DFT results

formula & symmetry & functional & remark & CBM effective mass [mₑ] \\
\hline
Ba$_{2}$CaGeTe$_{4}$ & P2/m & DFT-LDA & doubtful & 0.39 \\